Simulation summary

formula, space group, method, remark, result
Ca4Bi2Se, Cc, r²SCAN+rVV10, -, theoretical E_gap 1.15 eV
AlInO3, #194, r²SCAN+rVV10, -, ΔHf -2.61 eV per atom
0.11% Zr-doped Cu with 120 nm grains and Σ5(310) GBs, -, GGA-PBE, -, solvent diffusion activation energy in the segregant-covered boundary 1.36 eV; ΔE_seg -1.80 eV
"800 °C-annealed AlN with a GaN content of 1% and magnesium doping of 10^15.8 cm⁻³ (growth conditions: 1250 °C, anion share 0.9, 10^−2 bar hydrogen)", -, VASP (PBEsol with hybrid band edges), "hydrogen from H2 or its compound with the anion, whichever gives it the lower chemical potential", thermal ionisation energy of the acceptor 1.21 eV
MgTl2F4, #139, HSE, -, theoretical lowest direct bandgap 4.63 eV
Cl–Si–O–Si(NH)(O)–Br dimer structure under +2% strain, -, GGA-PBE, -, strain and steric energy penalty 0.83 eV per dimer; E_ion 5.55 eV
"350 °C-annealed GaSb with an AlSb content of 40% and beryllium doping of 10^18.2 cm⁻³ (growth conditions: 400 °C, anion share 0.6, 10^−3 bar hydrogen)", -, our DFT code (r²SCAN), an upper limit, log₁₀ of the concentration of compensating charges in cm⁻³ 12
LuRbSe2, #194, r²SCAN+rVV10, -, net magnetization 0.00 Bohr magnetons per atom
PrNiGe, Pnma, r²SCAN, -, density ρ 7.77 g/cc; E_hull (compound itself excluded from the hull) 56 meV per atom; density of states at the Fermi energy 0.90 per eV per atom
Pb2Zr2B, #164, r²SCAN, -, net magnetization 0.00 Bohr magnetons per atom
(001) Hg2GeS4 surface, #82, "HSE06, with the vacuum from r²SCAN+rVV10", -, ionization energy (HSE06) 6.47 eV; HSE06 electron affinity of the most stable surface 4.46 eV
"beryllium-doped GaAs with a dopant concentration of 10^18.5 cm⁻³, annealed at 550 °C after growth at 550 °C, an anion share of 0.52 and a hydrogen partial pressure of 10^−1 bar", -, VASP (PBEsol with hybrid band edges), -, log10 of the hole concentration in cm⁻³ 18.50; log₁₀ of the concentration of compensating charges in cm⁻³ 13.36; supersaturation in energy terms -0.317 eV